| crystal | space group | system | functional | remark | result |
|---|---|---|---|---|---|
| Au₂SnF₈ (gold tin fluoride) | P1̄ | - | r2SCAN+rVV10 | - | cV(298 K) 0.346 kJ/(kg K) |
| nitrogen(III) oxide | P2₁2₁2₁ | - | r2SCAN and r2SCAN+rVV10 | - | highest polar longitudinal optical phonon frequency 1979 cm^-1 |
| B₄CuLi₆O₁₀ | P1̄ | temp. 600 K | r2SCAN meta-GGA | - | lattice contribution to the thermal conductivity 2.2 W m-1 K-1; κL (isotopically pure) 2.2 W m-1 K-1; κph with boundary scattering for 100 nm grains 2.1 W m-1 K-1; phonon thermal diffusivity 0.60 mm²/s; constant-volume volumetric heat capacity ρc_v 3.70 MJ/(m³ K); anharmonic phonon linewidth as a percentage of phonon frequency (weighted by heat capacity) 7.8 |
| Ir3Ge7 | Im-3m | electrons | r2SCAN+SOC | The undoped crystal's own electrons and holes change the coefficient by 10 μV/K or more up to 10²⁰ per cm³ at 300 K, up to 10²¹ at 600 K and up to 10²¹ at 900 K, and the second set's often at heavier doping and lower temperature too. Those values, of which some even have their sign reversed, hang on the overlap, and on giving electrons and holes the same relaxation time. HSE06 gives these bands no gap | thermoelectric power at 900 K and a carrier density of 1e+18 cm⁻³ 33 uV/K; thermoelectric power at 900 K and a carrier density of 1e+19 cm⁻³ 32 uV/K; thermoelectric power at 900 K and a carrier density of 1e+20 cm⁻³ 28 uV/K; thermoelectric power at 900 K and a carrier density of 1e+21 cm⁻³ -25 uV/K |
| AsCu₃S₄ | I4̄2m | electron transport | HSE06+SOC | - | thermoelectric power at 900 K and a carrier density of 1e+18 cm⁻³ -102 uV/K; thermoelectric power at 900 K and a carrier density of 1e+19 cm⁻³ -384 uV/K; thermoelectric power at 900 K and a carrier density of 1e+20 cm⁻³ -233 uV/K; thermoelectric power at 900 K and a carrier density of 1e+21 cm⁻³ -94 uV/K |
| SmSnF₇ (samarium tin fluoride) | P2₁/c | - | r2SCAN meta-GGA | - | maximum phonon frequency 647 cm^-1; average phonon frequency 271 cm^-1; Debye temperature θD from the average phonon frequency 519 K; largest phonon band gap 84 cm^-1; zero-point energy correction 50.3 meV atom⁻¹; cV(298 K) 0.471 kJ/(kg K) |
| orthorhombic perovskite sodium magnesium hydride | - | - | r2SCAN meta-GGA | - | maximum phonon frequency 1491 cm^-1; average phonon frequency 623 cm^-1; Debye temperature θD from the average phonon frequency 1195 K; largest phonon band gap 144 cm^-1; zero-point energy correction 115.9 meV atom⁻¹; cV(298 K) 1.37 kJ/(kg K) |
| Na2PtC2 | P-3m1 | - | HSE06+SOC | - | intrinsic carrier density at 300 K 1.4e+14 cm⁻³; intrinsic carrier density at 600 K 1.8e+17 cm⁻³; intrinsic carrier density at 900 K 2.7e+18 cm⁻³ |
| B₆InMnO₁₈Sr₆ | P1̄ | temp. 600 K | r2SCAN+U | - | cubic force at classical thermal amplitudes (% of harmonic) 20; percentage contribution of four-phonon processes to the scattering of heat-carrying phonons 11; coherences' conductivity κC as a percentage of total lattice thermal conductivity 37 |
| Sr₂FeRhO₆ (strontium iron rhodium oxide) | R3̄ | - | r2SCAN+U | without LO-TO splitting | maximum zone-center phonon frequency (no LO-TO splitting) 733 cm^-1 |
| EuZn₂As₂ (europium zinc arsenide) | P3̄m1 | - | r2SCAN meta-GGA | - | atomic volume 21.6 Å3/atom |
| molybdenum dioxydifluoride | Pmc2₁ | - | r2SCAN and r2SCAN+rVV10 | has imaginary modes | highest polar longitudinal optical phonon frequency 1030 cm^-1 |
| BiSiTe₃ | P3̄1m | temp. 600 K | r2SCAN+rVV10 | - | median velocity of phonons carrying heat along the worst-conducting direction 0.87 km/s; median heat-carrier lifetime in the least thermally conductive direction 28 ps |
| CaGe₂O₅ | Pbam | temp. 600 K | r2SCAN meta-GGA | - | median free path of the heat carriers 25 nm; κ-weighted median phonon speed 3.9 km/s; median phonon lifetime (heat-carrying modes) 5.7 ps |
| burnt lime | - | - | r2SCAN meta-GGA | - | Fröhlich coupling constant αh 3.5; Frohlich parameter (electron) 2.3 |
| Cu₃AuS₂ (copper gold sulfide) | P1 | - | r2SCAN meta-GGA | without LO-TO splitting | maximum zone-center phonon frequency (no LO-TO splitting) 381 cm^-1 |